orthorhombic Nd2CoNiGa2 [No. 26] by GGA-PBE -> formation enthalpy -0.5 eV/atom
Na6BiH2Cl [R3] by r2SCAN+rVV10 -> crystal density 3.10 g cm⁻³, cohesive energy (E_coh) 2.23 eV/atom
tetragonal lithium indium oxide [No. 141] by r²SCAN -> crystal density 5.86 g cm⁻³, ΔE vs. competing phases -44 meV/atom, cohesive energy (E_coh) 4.36 eV/atom
antiperovskite MnFe3N by r²SCAN -> magnetic moment 2.3 μ_B/atom
orthorhombic Cs3AlBi2 [No. 72] by GGA-PBE -> formation enthalpy -0.4 eV/atom
monoclinic potassium tetrafluoromanganate(III) [No. 12] by r2SCAN+U+rVV10 -> crystal density 3.22 g cm⁻³
cubic RaOs2O6 [No. 227] by HSE06 -> Eg^HSE06 1.69 eV
Tl2S [P31m] by HSE06 -> computed min. direct gap 1.61 eV; vs experimental value: Tl2S (R-3): band gap 1.0 eV (approximate)